DFT results

| formula | theory | remark | log10 of the forward rate constant in s⁻¹ (200 °C) | log10 of the forward rate constant in s⁻¹ (300 °C) | log10 of the forward rate constant in s⁻¹ (400 °C) | log10 of the backward rate constant in s⁻¹ (300 °C, per site at unit coverages) |
|---|---|---|---|---|---|---|
| the reaction RuH(PF2)2* → Ru(PF2)2* + H* on Ru(0001) | harmonic transition-state theory on optB88-vdW//rev-vdW-DF2 | the same calculation in rev-vdW-DF2 missed its lab check on barriers; no saddle, as the path falls straight to the products | 12.8 | 12.8 | 12.8 | 11.8 |
| SiH₂OH* → SiHOH* + H* on Mo(111) | harmonic transition-state theory on optB88-vdW//rev-vdW-DF2 | the same calculation in rev-vdW-DF2 missed its lab check on barriers | 10.6 | 11.1 | 11.4 | 8.8 |